Simulation summary

When the aqueous half-reaction [CuF2(H2O)4] + e⁻ ⇌ [CuF2(H2O)2]⁻ + 2 H2O is calculated with r2SCAN-D4/SMD//B3LYP-D4 with 12 explicit outer waters (remark: the method's mean absolute error on like measurements is 0.30 V; a structure keeps a stray imaginary mode), the E° vs SHE is -0.07 V.

We ran ωB97M-V/SMD//B3LYP-D4 with 12 explicit outer waters on the aqueous half-reaction [Sn(C2O4)(OH)2(H2O)2] + 2 H⁺ + 2 e⁻ ⇌ [Sn(C2O4)(H2O)2] + 2 H2O (ligand, in any protonation state: oxalate) (remark: the method's mean absolute error on like measurements is 0.19 V) and found that its E° vs SHE is 0.16 V.

When the aqueous half-reaction [Ru(CH3N5)(OH)(H2O)4]²⁺ + e⁻ ⇌ [Ru(CH2N5)(H2O)5]⁺ (ligand, in any protonation state: 5-aminotetrazolate) is calculated with PBE0-D3(BJ)/SMD//B3LYP-D4 with no outer waters and a literature proton hydration energy (remark: the same calculation in ωB97M-V/SMD missed its lab check; the method's mean absolute error on like measurements is 0.38 V), the E° vs SHE is 0.24 V.

We ran ωB97M-V/SMD//B3LYP-D4 with no outer waters and a literature proton hydration energy on the aqueous half-reaction [Co(OH)(H2O)5]²⁺ + e⁻ ⇌ [Co(OH)(H2O)5]⁺ (remark: this method missed its lab check; the method's mean absolute error on like measurements is 0.49 V) and found that its E° vs SHE is 1.98 V.

We ran ωB97M-V/SMD//B3LYP-D4 with 12 explicit outer waters plus a DLPNO-CCSD(T) correction found without them on the aqueous half-reaction [Au(OH)3(H2O)] + 2 H⁺ + 2 e⁻ ⇌ [Au(OH)(H2O)] + 2 H2O (remark: the method's mean absolute error on like measurements is 0.09 V) and found that its E° vs SHE is 1.25 V.

We ran PBE0-D3(BJ)/SMD//B3LYP-D4 with 12 explicit outer waters on the aqueous half-reaction [VO2(H2O)4]⁺ + e⁻ ⇌ [VO(OH)2(H2O)2] + H2O (remark: the method's mean absolute error on like measurements is 0.19 V) and found that its E° vs SHE is 0.91 V.

We ran r2SCAN-D4/SMD//B3LYP-D4 with no outer waters and a literature proton hydration energy on the aqueous half-reaction [Cu(C2O4)2(H2O)]²⁻ + e⁻ ⇌ [Cu(C2O4)2]³⁻ + H2O (ligand, in any protonation state: oxalate) (remark: the same calculation in ωB97M-V/SMD missed its lab check; the method's mean absolute error on like measurements is 0.26 V) and found that its E° vs SHE is -0.87 V.

We ran ωB97M-V/C-PCM//B3LYP-D4 with no outer waters and a literature proton hydration energy on the aqueous half-reaction [Fe(C2H9N2)(OH)(H2O)4]³⁺ + e⁻ ⇌ [Fe(C2H8N2)(H2O)4]²⁺ + H2O (ligand, in any protonation state: ethylenediamine) (remark: the same calculation in ωB97M-V/SMD missed its lab check) and found that its E° vs SHE is 1.77 V.

When the aqueous half-reaction [Mn(OH)4(H2O)2]⁻ + e⁻ ⇌ [Mn(OH)4]²⁻ + 2 H2O is calculated with r2SCAN-D4/SMD//B3LYP-D4 with 12 explicit outer waters (remark: the method's mean absolute error on like measurements is 0.30 V), the E° vs SHE is -0.74 V.

When the redox pair [VCl<sub>2</sub>(H<sub>2</sub>O)<sub>4</sub>]⁺/[VCl<sub>2</sub>(H<sub>2</sub>O)<sub>4</sub>]⁰ (aqueous, n = 1) is calculated with PBE0-D3(BJ)/SMD//B3LYP-D4 with 12 explicit outer waters (remark: the method's mean absolute error on like measurements is 0.19 V), the E° vs SHE is -0.08 V.

When the aqueous half-reaction [MoCl(OH)3(H2O)2] + H⁺ + e⁻ ⇌ [MoCl(OH)2(H2O)3] is calculated with ωB97M-V/C-PCM//B3LYP-D4 with no outer waters (remark: the same calculation in ωB97M-V/SMD missed its lab check), the E° vs SHE is -0.38 V.

We ran r2SCAN-D4/SMD//B3LYP-D4 with no outer waters and a literature proton hydration energy on the aqueous half-reaction [MnCl4(H2O)2]⁻ + e⁻ ⇌ [MnCl4]²⁻ + 2 H2O (remark: the same calculation in ωB97M-V/SMD missed its lab check; the method's mean absolute error on like measurements is 0.26 V) and found that its E° vs SHE is 0.80 V.

When the redox pair [Ti(OH)<sub>3</sub>(H<sub>2</sub>O)<sub>3</sub>]⁺/[Ti(OH)<sub>3</sub>(H<sub>2</sub>O)<sub>3</sub>]⁰ (aqueous, n = 1) is calculated with r2SCAN-D4/SMD//B3LYP-D4 with 12 explicit outer waters (remark: the method's mean absolute error on like measurements is 0.30 V), the E° vs SHE is -0.98 V.

When the aqueous half-reaction [Cu(C5H7NO4)(H2O)3] + e⁻ ⇌ [Cu(C5H7NO4)(H2O)]⁻ + 2 H2O (ligand, in any protonation state: L-glutamate) is calculated with ωB97M-V/SMD//B3LYP-D4 with no outer waters and a literature proton hydration energy (remark: this method missed its lab check; the method's mean absolute error on like measurements is 0.49 V), the E° vs SHE is 0.17 V.

When the half-reaction [Co(OH)<sub>2</sub>(H<sub>2</sub>O)<sub>4</sub>]⁺(aq) + H⁺(aq) + e⁻ → [Co(OH)(H<sub>2</sub>O)<sub>5</sub>]⁺(aq) is calculated with r2SCAN-D4/SMD//B3LYP-D4 with 12 explicit outer waters (remark: the method's mean absolute error on like measurements is 0.30 V), the E° vs SHE is 1.00 V.

When the aqueous half-reaction [TiCl(H2O)5]³⁺ + e⁻ ⇌ [TiCl(H2O)5]²⁺ is calculated with r2SCAN-D4/SMD//B3LYP-D4 with 12 explicit outer waters (remark: the method's mean absolute error on like measurements is 0.30 V), the E° vs SHE is -0.03 V.